Calculated properties

With rev-vdW-DF2, we obtain for Ca-site Na (16-fold site) in Ca$_3$PdZn$_8$ in C2/m (sublattice concentration 1/9) a density of states within about 0.4 eV of the Fermi energy of 0.414 states/eV per atom.
Calculations on Ge6SSe4Te in P1 with vdW-DF2 yield a theoretical width of the largest electronic gap close to E$_F$ of 0.484 eV and a theoretical gap between the highest occupied and lowest unoccupied levels of 0.484 eV.
With HSE06, we obtain for the (11$\bar{2}$0) face of LaPdP in P6$_3$/mmc (6.3 Å thin film) (remark: doubtful: it includes the strain energy of another functional's geometry) an E$_{surf}$ of 1.32 J m-2.
With PBEsol, we obtain for Fe-site Rh in full-Heusler Co$_2$FeSi (sublattice concentration 1/8) a density of states within about 0.4 eV of the Fermi energy of 0.858 states/eV per atom, a spin polarisation in the vicinity of the Fermi level of -52.83 % and a largest on-site spin moment of 2.808 Bohr magnetons.